Simulation summary

Ba2Si3 [Cmcm] / HSE12s / electronic density of states near the Fermi level (within about 0.4 eV): 0.409 states/eV per atom
IrNi<sub>6</sub>Cu<sub>5</sub> [Immm, orthorhombic] / DFT-PBEsol / electronic density of states near the Fermi level (within about 0.4 eV): 1.251 states/eV per atom / spin polarization around the Fermi energy: -13.09 % / maximum local spin moment: 0.213 Bohr magnetons
La<sub>2</sub>Pd<sub>5</sub>Zn<sub>2</sub> [P4/mmm, tetragonal], Ba atom occupying a La lattice site (16-fold site), substitution level 1/8 / DFT-PBEsol / electronic density of states near the Fermi level (within about 0.4 eV): 0.403 states/eV per atom
SrGa<sub>2</sub>Al<sub>6</sub> [P4/mmm, tetragonal], Ge atom occupying an Al lattice site (site 2 of 3), substitution level 1/24 / DFT-r2SCAN / electronic density of states near the Fermi level (within about 0.4 eV): 0.404 states/eV per atom